First-principles data

Calculations on HfMo2N3 [C2/m] (C2/m order with 33% unlike pairs) with SCAN yield a density of states within about 0.4 eV of the Fermi level of 0.346 states/eV per atom. With rev-vdW-DF2, we obtain for MoReS3Se [Pmm2] (-1.6% uniaxial strain along [010]) a density of states within about 0.4 eV of the Fermi level of 0.445 states/eV per atom, an energy relative to the unstrained cell of 0.997 meV/atom and a uniaxial stress, positive in tension of -0.972 GPa. Calculations on ZrNb5N6 [Cmmm] with WC yield a density of states within about 0.4 eV of the Fermi level of 0.453 states/eV per atom. Calculations on Ta3Nb2VN6 [P-6] (-1% uniaxial strain along [0001]) with GGA-PBE yield a density of states within about 0.4 eV of the Fermi level of 0.164 states/eV per atom, an energy relative to the unstrained cell of 2.087 meV/atom and a uniaxial stress, positive in tension of -5.903 GPa. With r²SCAN, we obtain for Co2SnSi [Imm2] (-2% biaxial strain in the (100) plane) a density of states within about 0.4 eV of the Fermi level of 0.526 states/eV per atom. Calculations on Pt8Ge3Si5 [Pm] (+2% uniaxial strain along [100], other dimensions held) with r²SCAN yield a density of states within about 0.4 eV of the Fermi level of 0.263 states/eV per atom, an energy relative to the unstrained cell of 5.138 meV/atom and a uniaxial stress, positive in tension of 4.715 GPa. With DFT-LDA, we obtain for Sn7Ge3Si6 [Pm] (-1.5% biaxial strain in the (010) plane) a density of states within about 0.4 eV of the Fermi level of 0.137 states/eV per atom. Calculations on Zr4AlN3 [P6_3/mmc] with GGA-PBEsol yield a density of states within about 0.4 eV of the Fermi level of 0.260 states/eV per atom. Calculations on Au2Ag3In5Sn2 [Cm] with GGA-PBEsol yield a density of states within about 0.4 eV of the Fermi level of 0.367 states/eV per atom. Calculations on TiTaWCo9 [P3m1] (-2.4% uniaxial strain along [0001]) with revTPSS yield a density of states within about 0.4 eV of the Fermi level of 0.915 states/eV per atom. With GGA-PBE, we obtain for YTi4Cu3O12 [Im-3] (-0.8% uniaxial strain along [111]) a density of states within about 0.4 eV of the Fermi level of 0.199 states/eV per atom, a largest spin moment on one atom of 0.425 μB, an energy relative to the unstrained cell of 0.540 meV/atom and a uniaxial stress, positive in tension of -1.942 GPa. With AM05, we obtain for Lu2CoRu5B4 [Cmmm] (+2% biaxial strain in the (010) plane, other dimensions held) a density of states within about 0.4 eV of the Fermi level of 0.693 states/eV per atom, an energy relative to the unstrained cell of 16.91 meV/atom and a mean in-plane stress, positive in tension of 9.950 GPa. Calculations on SnCSi2Te8 [P3m1] with PBE+D3(BJ) yield a density of states within about 0.4 eV of the Fermi level of 0.725 states/eV per atom. Calculations on MoGeSi [P2_1/m] with GGA-PBE yield a density of states within about 0.4 eV of the Fermi level of 0.132 states/eV per atom. With GGA-PBE, we obtain for KFe2Hg9 [P6/mmm] a density of states within about 0.4 eV of the Fermi level of 0.800 states/eV per atom, a spin polarisation near the Fermi level of -55.90 % and a largest spin moment on one atom of 2.812 μB. Calculations on FeCu3 [P4/mmm] (+2.4% biaxial strain in the (001) plane, other dimensions held) with GGA-PBEsol yield a density of states within about 0.4 eV of the Fermi level of 1.065 states/eV per atom, a largest spin moment on one atom of 2.776 μB and a mean in-plane stress, positive in tension of 7.484 GPa. With GGA-PBEsol, we obtain for HfZr3N4 [P-3m1] (P-3m1 order with 25% unlike pairs) a density of states within about 0.4 eV of the Fermi level of 0.259 states/eV per atom. With revPBE+SOC, we obtain for TaHfC2 [C2/m] (remark: doubtful) a density of states within about 0.4 eV of the Fermi level of 0.284 states/eV per atom. With r²SCAN, we obtain for Hf3Ta3Al6C10 [P-3m1] a density of states within about 0.4 eV of the Fermi level of 0.172 states/eV per atom. With GGA-PBEsol, we obtain for MnCoPd2 [Pmmm] a density of states within about 0.4 eV of the Fermi level of 1.050 states/eV per atom and a largest spin moment on one atom of 3.553 μB. Calculations on Ir3Ni5Ge2Si6 [Pm] with GGA-PBEsol yield a density of states within about 0.4 eV of the Fermi level of 0.302 states/eV per atom. With GGA-PBEsol, we obtain for HfMo5CN5 [P3m1] a density of states within about 0.4 eV of the Fermi level of 0.414 states/eV per atom. With GGA-PBEsol, we obtain for Fe3CoPt4Ni4 [Pmm2] (+1% uniaxial strain along [100]) a density of states within about 0.4 eV of the Fermi level of 0.904 states/eV per atom, a spin polarisation near the Fermi level of -52.20 % and a largest spin moment on one atom of 3.058 μB. Calculations on ZrTi3Ge4Si4 [C2] (-1% uniaxial strain along [001]) with r²SCAN yield a density of states within about 0.4 eV of the Fermi level of 0.333 states/eV per atom, an energy relative to the unstrained cell of 1.552 meV/atom and a uniaxial stress, positive in tension of -3.146 GPa.